DFT-r2SCAN gives Pd₂Rb₃O₆ [#148] a formation energy of -1.00 eV/atom.

r²SCAN+rVV10 gives C₆H₉ClN₂O₂ [#15] a formation energy of -0.30 eV/atom.

r²SCAN+rVV10 gives AuSeO₄ [#2] a formation energy of -0.36 eV/atom.

DFT-r2SCAN gives PtNi₆Sc₁₂ [#204] a formation energy of -0.42 eV/atom.

r²SCAN+rVV10 gives C₁₄H₁₄Cu₂I₂N₄ [#2] a formation energy of -0.02 eV/atom.

r²SCAN+rVV10 predicts that Rb2Mg5Sb4 [Cmcm] has a formation energy of -0.66 eV/atom.

r²SCAN+rVV10 gives C₁₈H₁₆N₂O₂ [#30] a formation energy of -0.11 eV/atom.

DFT-r2SCAN gives RePm₆O₁₂ [#148] a formation energy of -3.32 eV/atom.

r²SCAN+rVV10 predicts that TaBS [R-3m] has a formation energy of -1.04 eV/atom.

r²SCAN+rVV10 predicts that MnBi₂Cs₂S₅ [#62] has a formation energy of -0.99 eV/atom.

r²SCAN+U gives SrFePuO5 [C2/c] a formation energy of -2.75 eV/atom.

DFT-r2SCAN gives AlFe₂Hf₂ [#71] a formation energy of -0.20 eV/atom.

r²SCAN+U gives Fe2AlO4 [P4122] a formation energy of -2.24 eV/atom.

r²SCAN+U predicts that CaGeVO₅ [#15] has a formation energy of -2.59 eV/atom.

DFT-r2SCAN gives Zr₂CuLi₃S₆ [#12] a formation energy of -1.50 eV/atom.

DFT-r2SCAN gives CoSc₂Si₃ [#8] a formation energy of -0.65 eV/atom.